DFT results

Formula, Theory, Result
Zn0.3125Cd0.6875Te/Zn0.75Cd0.0625Mg0.1875Te on Zn0.375Cd0.625Te(001), HSE06 + spin-orbit coupling, electron barrier from the first layer into the second 0.351 eV; hole barrier from the first layer into the second 0.0520 eV; computed first layer's gap 1.40 eV; computed second layer's gap 1.81 eV
"In₀.₂₅Ga₀.₇₅As/GaAs₀.₃₁₂₅Sb₀.₆₈₇₅ heterojunction, strained to InP (001)", HSE06 + spin-orbit coupling, electron barrier from the first layer into the second 0.515 eV; hole barrier from the first layer into the second -0.471 eV; computed first layer's gap 0.609 eV; computed second layer's gap 0.652 eV
"InP/InAs₀.₄₃₇₅P₀.₅₆₂₅ heterojunction, strained to InP (110)", HSE06 + spin-orbit coupling, electron barrier from the first layer into the second -0.157 eV; hole barrier from the first layer into the second -0.308 eV; computed first layer's gap 1.38 eV; computed second layer's gap 0.919 eV
"Ge/Si₀.₁₂₅Ge₀.₈₇₅ heterojunction, strained to Ge (110)", HSE06 + spin-orbit coupling, electron barrier from the first layer into the second -0.0379 eV; hole barrier from the first layer into the second 0.0886 eV; computed first layer's gap 0.716 eV; computed second layer's gap 0.767 eV
"In₀.₇₅Ga₀.₂₅As₀.₀₆₂₅P₀.₉₃₇₅/In₀.₆₂₅Ga₀.₃₇₅As heterojunction, strained to InP (001)", HSE06 + spin-orbit coupling, electron barrier from the first layer into the second -0.397 eV; hole barrier from the first layer into the second -0.357 eV; computed first layer's gap 1.29 eV; computed second layer's gap 0.536 eV
"β-Al₁.₂₅In₀.₂₅Ga₀.₅O₃/β-AlGaO₃ heterojunction, strained to β-Ga₂O₃ (001)", a dielectric-dependent hybrid + spin-orbit coupling, electron barrier from the first layer into the second 0.226 eV; computed first layer's gap 5.92 eV; computed second layer's gap 6.04 eV
In0.8125Ga0.1875As0.75Sb0.25/GaSb on GaSb(001), HSE06 + spin-orbit coupling, electron barrier from the first layer into the second 0.782 eV; hole barrier from the first layer into the second -0.345 eV; computed first layer's gap 0.153 eV; computed second layer's gap 0.589 eV
"In₀.₀₆₂₅Al₀.₈₁₂₅Ga₀.₁₂₅As₀.₉₃₇₅Sb₀.₀₆₂₅/GaAs heterojunction, strained to AlAs₀.₉₃₇₅Sb₀.₀₆₂₅ (001)", HSE06 + spin-orbit coupling, electron barrier from the first layer into the second -0.281 eV; hole barrier from the first layer into the second -0.376 eV; computed first layer's gap 1.85 eV; computed second layer's gap 1.19 eV